Calculated properties

diamond(100)-(2×1), with one H on each dimer atom, after replacing 11.9 H per nm² by Cl, removal of one surface atom as CCl4(g), 1.01 nm² cell
functional: HSE06//r2SCAN+rVV10
remark: not checked against measurements; an upper bound
removal energy at the easiest site found, with any ligands taken from the surface: 2.70 eV

GaAs(110) + 8.9 Br/nm² (adsorbed on the bare surface), removal of one surface atom as GaBr3(g), 1.35 nm² cell
functional: rev-vdW-DF2//r2SCAN+rVV10
remark: not checked against measurements; a rebuilt layer, which a real surface needn't reach; an upper bound
removal energy at the easiest site found, with any ligands taken from the surface: 0.88 eV

clean rutile GeO₂(110) surface after O → 2 Cl exchange at 5.6 O sites per nm², removal of one surface atom as GeCl4(g), 1.07 nm² cell
functional: r2SCAN+rVV10
remark: not checked against measurements; a rebuilt layer, which a real surface needn't reach; an upper bound; sensitive to the slab's thickness
removal energy at the easiest site found, with any ligands taken from the surface: 1.04 eV

initially unpassivated aluminum (110) surface with iodine adsorbed to an areal density of 6.7 atoms/nm², removal of one surface atom as AlI3(g), 0.90 nm² cell
functional: RPBE//r2SCAN+rVV10
remark: not checked against measurements; an upper bound
removal energy at the easiest site found, with any ligands taken from the surface: -0.13 eV

Ge(100)-(2×1), with one H on each dimer atom, after replacing 6.3 H per nm² by Cl, removal of one surface atom as GeCl2(g), 1.28 nm² cell
functional: HSE06//r2SCAN+rVV10
remark: not checked against measurements; an upper bound
removal energy at the easiest site found, with any ligands taken from the surface: 3.20 eV

HF-covered tetragonal SrTiO₃(001), TiO₂-terminated, at 9.9 HF per nm², starting from the bare surface, removal of one surface atom as TiF4(g), 1.21 nm² cell
functional: HSE06//r2SCAN+rVV10
remark: not checked against measurements; a rebuilt layer, which a real surface needn't reach; an upper bound
removal energy at the easiest site found, with any ligands taken from the surface: 3.72 eV

initially unpassivated ruthenium (101̄0) surface with nitrogen adsorbed to an areal density of 4.4 atoms/nm², removal of one surface atom as Ru(g), 0.92 nm² cell
functional: r2SCAN+rVV10
remark: not checked against measurements; an upper bound; r2SCAN+rVV10's magnetism here may be an artefact
removal energy at the easiest site found, with any ligands taken from the surface: 7.87 eV

amorphous Si₂N₂O slab with 1.7 NH₂, 3.4 OH and 3.4 NH per square nanometre, after adsorbing 3.4 HCl per square nanometre, removal of one surface atom as NH3(g), 1.18 nm² cell
functional: HSE06//r2SCAN+rVV10
remark: not checked against measurements; a rebuilt layer, which a real surface needn't reach; an upper bound; one patch of a glass that a learned potential made; the starting surface has a lower form
removal energy at the easiest site found, with any ligands taken from the surface: 1.11 eV